Calculated properties

When Ag₃Cd₂In (space group P2/c) is calculated with r2SCAN, the compression modulus is 81 GPa.